Computed values

r2SCAN meta-GGA gives BaCaO2 (P4/mmm) a lattice parameter a of 3.714 Å, a length of lattice vector c of 5.233 Å, a calculated density of 4.819 g/cc and an average nearest-neighbor distance of 2.616 Å. DFT-LDA predicts that Pb6SnO8 (Fm-3m) has a calculated band gap of 0.00 eV. r2SCAN meta-GGA predicts that Cs2Hg2Se3 (C2/m) has a hole effective mass (harmonic mean over directions) of 0.490 m0. SevenNet-0 (machine-learned potential) gives Ta4Ni (I4/m) (remark: doubtful: it relaxed to a cell whose proportions differ from the given one's by over 8%) an elastic stiffness constant C44 of 38.70 GPa, a VRH Poisson's ratio of 0.428, a longitudinal sound velocity vl (polycrystalline) of 3.968 km/s, a transverse elastic wave velocity in the polycrystal of 1.403 km/s and a ΘD (elastic) of 184.9 K. r2SCAN meta-GGA predicts that Fe3GaN (Cmcm) (remark: doubtful) has a cell volume per atom of 10.9 Å^3/atom. PET-OMAD-S (machine-learned potential) predicts that Cs4Au2AsP (Amm2) (uniaxial [100] strain of -0.8%) has a cell volume per atom of 34.0 Å^3/atom. PET-MAD-S 1.6 (machine-learned potential) gives LaSc3As4Se4 (Pm) (+1.5% biaxial strain parallel to (010)) a cell volume per atom of 22.0 Å^3/atom. HSE06 hybrid DFT predicts that BaMgBiF (P4/nmm) has a cell volume per atom of 26.9 Å^3/atom.